Simulation summary

Sm2Mn3Sb4S12 (C2/m, no. 12)
functional: RPBE
ΔEf: -0.7 eV/atom

KV2O4(IO3)3 (Ima2, no. 46), structure relaxed at the r²SCAN level
functional: r2SCAN with its own U and V
theoretical bandgap energy: 3.0 eV